DFT results

bare Cu(100), ordered monolayer of the phosphonic acid C6H2F5O3P (R-PO(OH)2 → RPO3H* + ½ H2, R = pentafluorophenyl), 3.16 molecules per nm², 2 per cell by BEEF-vdW on rev-vdW-DF2 geometries (remark: not checked against measurements) → SAM formation energy per molecule vs the unfunctionalized surface and gas-phase precursor (negative if exothermic) -1.52 eV, work function of the surface without the monolayer 4.73 eV
bare θ-TaN(0001), ending in Ta, ordered monolayer of the phosphonic acid C18H39O3P (R-PO(OH)2 → RPO3H* + ½ H2, R = octadecyl), 4.48 molecules per nm², 1 per cell by BEEF-vdW on rev-vdW-DF2 geometries (remark: not checked against measurements; the uncoated surface has a lower, rebuilt form) → SAM formation energy per molecule vs the unfunctionalized surface and gas-phase precursor (negative if exothermic) -3.66 eV
bare RuO2(110), ordered monolayer of the amine C18H39N (R-NH2 → RNH2*, R = octadecyl), 3.4 molecules per nm², 2 per cell by BEEF-vdW on rev-vdW-DF2 geometries (remark: not checked against measurements; r2SCAN+rVV10's magnetism here may be an artefact; without spin, though the layer may be magnetic) → SAM formation energy per molecule vs the unfunctionalized surface and gas-phase precursor (negative if exothermic) -2.50 eV
clean AlN(101̄0) surface, ordered monolayer of the carboxylic acid C12H24O3 (R-COOH → RCOO* + H*, R = 11-hydroxyundecyl, H* on a surface anion), 3.24 molecules per nm², 1 per cell by r²SCAN+rVV10 on rev-vdW-DF2 geometries (remark: not checked against measurements) → SAM formation energy per molecule vs the unfunctionalized surface and gas-phase precursor (negative if exothermic) -5.72 eV
bare wurtzite ZnO(10-10), ordered monolayer of the phosphonic acid C6H7O3P (R-PO(OH)2 → RPO3H* + H*, R = phenyl, H* on a surface anion), 2.39 molecules per nm², 2 per cell by rev-vdW-DF2 (remark: not checked against measurements; protons moved, so the layer isn't quite the equation's product) → SAM formation energy per molecule vs the unfunctionalized surface and gas-phase precursor (negative if exothermic) -3.55 eV, reaction energy per unit area relative to the uncoated surface and gas-phase molecules (negative = favorable) -8.5 eV/nm²
bare SnO₂(110) in the rutile structure, ordered monolayer of the phosphonic acid C10H6F17O3P (R-PO(OH)2 → RPO3H* + H*, R = 1H,1H,2H,2H-perfluorodecyl, H* on a surface anion), 1.86 molecules per nm², 2 per cell by rev-vdW-DF2 (remark: not checked against measurements; sensitive to the slab's thickness; protons moved, so the layer isn't quite the equation's product) → SAM formation energy per molecule vs the unfunctionalized surface and gas-phase precursor (negative if exothermic) -4.40 eV, reaction energy per unit area relative to the uncoated surface and gas-phase molecules (negative = favorable) -8.2 eV/nm²
bare Ag(111) substrate, ordered monolayer of the phosphonic acid C12H27O3P (R-PO(OH)2 → RPO3* + H2, R = dodecyl), 3.47 molecules per nm², 1 per cell by optB88-vdW on rev-vdW-DF2 geometries (remark: not checked against measurements) → SAM formation energy per molecule vs the unfunctionalized surface and gas-phase precursor (negative if exothermic) -1.40 eV
bare Al(111) substrate, ordered monolayer of the alkyne C6H10 (R-C≡CH → RCC* + ½ H2, R = butyl), 4.15 molecules per nm², 2 per cell by optB88-vdW on rev-vdW-DF2 geometries (remark: not checked against measurements; a thicker slab binds a little more weakly) → SAM formation energy per molecule vs the unfunctionalized surface and gas-phase precursor (negative if exothermic) -1.01 eV
bare Pt(111), ordered monolayer of the phosphonic acid C6H6F9O3P (R-PO(OH)2 → RPO3H* + ½ H2, R = 1H,1H,2H,2H-perfluorohexyl), 2.5 molecules per nm², 1 per cell by BEEF-vdW on rev-vdW-DF2 geometries (remark: not checked against measurements) → SAM formation energy per molecule vs the unfunctionalized surface and gas-phase precursor (negative if exothermic) -0.78 eV, work function of the surface without the monolayer 5.91 eV
clean GaN(101̄0) surface, ordered monolayer of the sulfonic acid C10H5F17O3S (R-SO3H → RSO3* + H*, R = 1H,1H,2H,2H-perfluorodecyl, H* on a surface anion), 3.04 molecules per nm², 1 per cell by BEEF-vdW on rev-vdW-DF2 geometries (remark: not checked against measurements) → SAM formation energy per molecule vs the unfunctionalized surface and gas-phase precursor (negative if exothermic) -4.49 eV
bare Rh(111) substrate, ordered monolayer of the alkyne C14H26 (R-C≡CH → RCC* + ½ H2, R = dodecyl), 5.36 molecules per nm², 1 per cell by rev-vdW-DF2 (remark: not checked against measurements) → SAM formation energy per molecule vs the unfunctionalized surface and gas-phase precursor (negative if exothermic) -2.83 eV, reaction energy per unit area relative to the uncoated surface and gas-phase molecules (negative = favorable) -15.2 eV/nm², work function of the surface without the monolayer 5.46 eV
bare Ir(111) substrate, ordered monolayer of the thiol C12H10S (R-SH → RS* + ½ H2, R = biphenyl-4-yl), 5.24 molecules per nm², 2 per cell by rev-vdW-DF2 (remark: not checked against measurements; a thicker slab probably binds a little more strongly) → SAM formation energy per molecule vs the unfunctionalized surface and gas-phase precursor (negative if exothermic) -1.88 eV, reaction energy per unit area relative to the uncoated surface and gas-phase molecules (negative = favorable) -9.8 eV/nm²
bare Co(0001) substrate, ordered monolayer of the phosphonic acid C7H9O3P (R-PO(OH)2 → RPO3H* + ½ H2, R = benzyl), 3.17 molecules per nm², 1 per cell by BEEF-vdW on rev-vdW-DF2 geometries (remark: not checked against measurements) → SAM formation energy per molecule vs the unfunctionalized surface and gas-phase precursor (negative if exothermic) -1.45 eV, work function of the surface without the monolayer 5.14 eV